Relaxed structures from a DFT study of the reaction AsHC(CH3)3* → AsH* + H* + CH2C(CH3)2(g) (β-hydride elimination; the group's β H atom goes to a surface Ga atom that is two bonds from its site) at a threefold atom at the trench's edge and the dimer atom that it bears (Ga-AsHC(CH3)3 and As-H) on otherwise clean GaAs(001)-β2(2×4)

They can include metastable forms and reference structures, such as a clean host or a free molecule. Learned potentials proposed many of the starting structures, and made any amorphous part.

A slab (As57C4Ga44H35), relaxed in r2SCAN+rVV10 with the first 56 atoms held:
140
Lattice="15.9741 0 0 0 15.9741 0 0 0 25" pbc="T T F"
H 0.833 0 6
H 3.16 0 6
H 7.154 0 6
H 8.82 0 6
H 11.147 0 6
H 15.141 0 6
H 3.16 3.994 6
H 4.827 3.994 6
H 7.154 3.994 6
H 11.147 3.994 6
H 12.814 3.994 6
H 15.141 3.994 6
H 0.833 7.987 6
H 3.16 7.987 6
H 7.154 7.987 6
H 8.82 7.987 6
H 11.147 7.987 6
H 15.141 7.987 6
H 3.16 11.981 6
H 4.827 11.981 6
H 7.154 11.981 6
H 11.147 11.981 6
H 12.814 11.981 6
H 15.141 11.981 6
As 1.997 0 6.994
As 5.99 0 6.994
As 9.984 0 6.994
As 13.977 0 6.994
As 1.997 3.994 6.994
As 5.99 3.994 6.994
As 9.984 3.994 6.994
As 13.977 3.994 6.994
As 1.997 7.987 6.994
As 5.99 7.987 6.994
As 9.984 7.987 6.994
As 13.977 7.987 6.994
As 1.997 11.981 6.994
As 5.99 11.981 6.994
As 9.984 11.981 6.994
As 13.977 11.981 6.994
Ga 1.997 1.997 8.406
Ga 5.99 1.997 8.406
Ga 9.984 1.997 8.406
Ga 13.977 1.997 8.406
Ga 1.997 5.99 8.406
Ga 5.99 5.99 8.406
Ga 9.984 5.99 8.406
Ga 13.977 5.99 8.406
Ga 1.997 9.984 8.406
Ga 5.99 9.984 8.406
Ga 9.984 9.984 8.406
Ga 13.977 9.984 8.406
Ga 1.997 13.977 8.406
Ga 5.99 13.977 8.406
Ga 9.984 13.977 8.406
Ga 13.977 13.977 8.406
As 4.012 2.006 9.806
As 11.97 1.962 9.76
As 0.05 2.067 9.752
As 8.009 2.1 9.822
As 8.006 5.908 9.811
As 4.013 5.979 9.808
As 11.971 9.947 9.759
As 4.01 10.006 9.801
As 8.007 10.039 9.82
As 0.046 10.063 9.756
As 8.004 13.898 9.809
As 4.014 13.974 9.809
As 12.05 5.991 9.921
As 15.953 5.951 9.898
As 15.961 13.934 9.886
As 12.041 13.973 9.893
Ga 8.059 0.01 11.071
Ga 15.793 0.089 11.145
Ga 4.06 7.997 11.136
Ga 8.092 7.957 11.113
Ga 4.08 0.005 11.161
Ga 12.323 0.06 11.213
Ga 15.761 8.095 11.157
Ga 12.178 3.871 11.297
Ga 15.913 3.91 11.336
Ga 4.096 3.989 11.281
Ga 12.291 8.077 11.258
Ga 12.196 11.88 11.258
Ga 15.916 11.914 11.338
Ga 4.094 11.989 11.283
Ga 8.051 11.97 11.342
Ga 8.095 4.025 11.389
As 1.951 0.016 12.45
As 10.151 0 12.422
As 1.933 8.009 12.435
As 6.065 8.005 12.446
As 6.091 0.007 12.468
As 10.152 7.932 12.486
As 14.08 0.679 12.791
As 14.05 3.2 12.786
As 2.081 3.986 12.755
As 6.058 3.981 12.833
As 10.11 4.018 12.823
As 14.069 8.765 12.812
As 14.031 11.293 12.8
As 2.083 11.989 12.755
As 6.055 11.992 12.837
As 10.085 11.978 12.771
Ga 2.682 1.853 13.823
Ga 9.511 1.859 13.812
Ga 2.602 6.145 13.797
Ga 2.65 9.849 13.81
Ga 9.497 9.835 13.798
Ga 2.671 14.134 13.803
Ga 9.466 14.124 13.799
Ga 5.884 6.178 14.027
Ga 6.084 1.791 14.116
H 13.614 5.745 14.126
Ga 6.029 9.798 14.086
Ga 6.076 14.188 14.103
Ga 10.184 6.136 14.194
H 14.981 5.223 15.116
C 14.089 5.864 15.103
H 12.267 3.766 15.228
As 7.975 6.835 15.188
H 14.409 6.903 15.193
As 4.132 1.251 15.615
As 8.047 1.256 15.606
As 4.042 6.738 15.607
H 12.083 7.832 15.633
As 4.092 9.247 15.607
As 7.993 9.289 15.588
As 4.123 14.717 15.602
As 8.029 14.719 15.609
C 12.745 4.012 16.179
C 13.157 5.478 16.24
As 11.465 6.576 16.237
H 13.628 3.371 16.273
H 7.943 6.401 16.633
H 12.057 3.758 16.99
C 13.83 5.777 17.579
H 14.757 5.198 17.656
H 14.09 6.834 17.672
H 13.193 5.505 18.422

A slab (As57Ga44H27), relaxed in r2SCAN+rVV10 with the first 56 atoms held:
128
Lattice="15.9741 0 0 0 15.9741 0 0 0 25" pbc="T T F"
H 0.833 0 6
H 3.16 0 6
H 7.154 0 6
H 8.82 0 6
H 11.147 0 6
H 15.141 0 6
H 3.16 3.994 6
H 4.827 3.994 6
H 7.154 3.994 6
H 11.147 3.994 6
H 12.814 3.994 6
H 15.141 3.994 6
H 0.833 7.987 6
H 3.16 7.987 6
H 7.154 7.987 6
H 8.82 7.987 6
H 11.147 7.987 6
H 15.141 7.987 6
H 3.16 11.981 6
H 4.827 11.981 6
H 7.154 11.981 6
H 11.147 11.981 6
H 12.814 11.981 6
H 15.141 11.981 6
As 1.997 0 6.994
As 5.99 0 6.994
As 9.984 0 6.994
As 13.977 0 6.994
As 1.997 3.994 6.994
As 5.99 3.994 6.994
As 9.984 3.994 6.994
As 13.977 3.994 6.994
As 1.997 7.987 6.994
As 5.99 7.987 6.994
As 9.984 7.987 6.994
As 13.977 7.987 6.994
As 1.997 11.981 6.994
As 5.99 11.981 6.994
As 9.984 11.981 6.994
As 13.977 11.981 6.994
Ga 1.997 1.997 8.406
Ga 5.99 1.997 8.406
Ga 9.984 1.997 8.406
Ga 13.977 1.997 8.406
Ga 1.997 5.99 8.406
Ga 5.99 5.99 8.406
Ga 9.984 5.99 8.406
Ga 13.977 5.99 8.406
Ga 1.997 9.984 8.406
Ga 5.99 9.984 8.406
Ga 9.984 9.984 8.406
Ga 13.977 9.984 8.406
Ga 1.997 13.977 8.406
Ga 5.99 13.977 8.406
Ga 9.984 13.977 8.406
Ga 13.977 13.977 8.406
As 11.977 10.052 9.703
As 0.051 2.035 9.762
As 4.02 2.005 9.812
As 11.983 1.954 9.763
As 8.018 2.133 9.816
As 8.004 5.901 9.798
As 4.013 5.98 9.819
As 0.029 9.997 9.815
As 4.01 9.992 9.825
As 7.998 10.111 9.784
As 4.014 13.971 9.816
As 8.007 13.964 9.809
As 12.035 5.92 9.866
As 15.959 5.867 9.898
As 15.944 13.885 9.925
As 12.061 13.992 9.912
Ga 7.987 8.003 10.981
Ga 12.096 8.066 10.985
Ga 8.099 0.074 11.106
Ga 4.098 0.002 11.174
Ga 15.775 0.068 11.179
Ga 4.057 7.981 11.174
Ga 15.904 7.958 11.176
Ga 12.285 0.073 11.269
Ga 12.16 3.837 11.341
Ga 4.15 3.989 11.297
Ga 12.167 11.91 11.303
Ga 4.105 11.988 11.3
Ga 8.049 12.041 11.322
Ga 15.936 3.851 11.385
Ga 8.173 4.039 11.413
Ga 15.906 11.838 11.421
As 10.048 8.117 12.259
As 1.961 0.004 12.454
As 6.11 0.026 12.47
As 10.143 0.16 12.457
As 6.093 8.01 12.452
As 1.968 7.969 12.568
As 13.864 8.581 12.557
As 10.083 12.107 12.748
As 14.079 0.698 12.831
As 14.056 3.233 12.84
As 2.137 3.963 12.777
As 6.135 3.969 12.833
As 10.17 4.035 12.838
As 2.098 11.973 12.802
As 6.085 12.018 12.846
As 13.958 11.137 12.899
Ga 9.539 9.965 13.712
Ga 2.72 1.822 13.842
Ga 2.769 6.076 13.847
Ga 10.58 6.325 13.794
Ga 2.694 14.145 13.831
Ga 9.488 14.27 13.802
H 13.657 5.978 13.914
Ga 2.735 9.857 13.868
Ga 6.156 6.162 14.019
Ga 6.161 1.787 14.148
Ga 6.14 9.813 14.074
Ga 6.126 14.226 14.125
Ga 10.045 1.891 14.227
As 12.962 7.197 14.517
H 11.402 1.864 14.998
As 8.389 6.871 15.092
As 8.163 9.307 15.543
As 4.166 1.251 15.625
As 8.077 1.326 15.614
As 4.288 6.721 15.596
As 4.238 9.236 15.615
As 4.159 14.716 15.619
As 8.065 14.791 15.64
H 8.344 6.422 16.538
